## MnP-type NiSi (Pnma), As substituting for Si, 1 in 16
r²SCAN results
substitutional energy: 0.73 eV

## (11-20)-oriented θ-tantalum(III) nitride surface (P-6m2), 4.4 Å slab
PBEsol results
mean nearest-neighbour (NN) spacing: 2.104 angstrom
film thickness t from the outermost nuclear positions: 2.761 angstrom
closest atom–atom distance: 2.060 angstrom

## rock-salt InAs (Fm-3m), (001) surface, 17.3 Å film
LDA (VWN) results
remark: doubtful: it includes the strain energy of another functional's geometry
E_surf: 0.54 J/m2
experiment: InAs (F-43m): surface energy = 0.43 J/m² (single crystal, (110) face, indentation)

## (001)-oriented TiGeO₄ surface (P-42₁m), 5.9 Å slab
PBEsol results
valence band maximum below the vacuum level: 7.95 eV

## Nb2CN (Imm2), (100) surface, 9.0 Å film
PBE results
E_vac − EF: 3.93 eV

## HfZr₂In₃C₆ (Pm)
MS2 results
calculated bandgap: 0.00 eV

## CdMgMo₂O₈ (P2)
PET-MAD-S 1.6 (machine-learned potential) results
cell volume per atom: 11.7 Å³/atom

## (100)-oriented NbAsP surface (C2/m), 7.9 Å slab
r²SCAN results
E_surf: 2.16 J/m2

## delafossite LaCuO₂ (R-3m), neutral Cu vacancy, 32-site supercell
PBEsol results
total spin magnetic moment of the cell: 0.999 μB
maximum spin magnetic moment on a single atom: 0.132 μB

## Re₂Al (I4/mmm), Ti substituting for Re, 1 out of 18
revPBE results
density of states within about 0.4 eV of the Fermi energy: 0.442 states/eV per atom

## shandite-type Ni3Sn2S2 (R-3m), Se substituting for S, 1 in 8
PBEsol results
cell length a: 5.424 angstrom
c-axis lattice parameter: 13.12 angstrom
mean distance between the dopant and its 3 nearest neighbours: 2.292 angstrom
ΔV/V (per-atom volumes): 0.764 %

## (010)-oriented alpha′-digallium trisulfide surface (Cc), 9.6 Å slab
HSE06@PBE results
E_vac − E_CBM: 3.93 eV

## SrCaIr₃O₈ (R3m)
PBE results
calculated bandgap: 0.00 eV

## (110)-oriented Hf₃C₂N surface (I4/mmm), 9.1 Å slab
PBEsol results
E_surf: 1.83 J/m2

## (100)-oriented theta-aluminium oxide surface, 11.5 Å slab
HSE06 results
valence band maximum below the vacuum level: 8.20 eV

## (010)-oriented monoclinic hafnium dioxide surface (P2₁/c), 10.4 Å slab
PBE results
E_surf: 2.46 J/m2

## ordered Zr₀.₅Hf₀.₅O₂ (P-4m2), neutral Hf self-interstitial, pure-element reservoirs, 24-atom supercell
PBE results
remark: doubtful: it includes the strain energy of another functional's geometry
E_f: 4.50 eV

## cadmium metastannate (CdSnO₃) (Pnma)
PBE results
cell volume per atom: 12.5 Å³/atom

## Sc₂AsPO₈ (I-4m2)
PBE0 results
remark: doubtful: it includes the strain energy of another functional's geometry
excess enthalpy over a mechanical mixture of I41/amd ScPO₄ and I41/amd ScAsO₄: 5.244 meV per atom

## NbWMo (P3m1), neutral Nb-on-W antisite, 27-site supercell
TPSS results
density of states within about 0.4 eV of the Fermi energy: 0.512 states/eV per atom

## (11-20)-oriented NiCu surface (P-6m2), 4.9 Å slab
optB88-vdW results
density of states within about 0.2 eV of the Fermi energy: 1.137 states/eV per atom

## (11-20)-oriented TiTaCN surface (R3m), 9.2 Å slab
r²SCAN results
density of states within about 0.2 eV of the Fermi energy: 0.320 states/eV per atom

## ZrTiO4 (C2), (100) surface, 9.7 Å film
PBE results
E_vac − E_CBM: 4.57 eV

## Al₅CuNi₄ (C2/m)
PBE results
E_form: -0.53 eV/atom